Computed values

compound	symmetry	system	method	formation energy [eV]
Li2TiVO5	P4/nmm	neutral Ti vacancy, Ti-rich	r2SCAN+U	7.5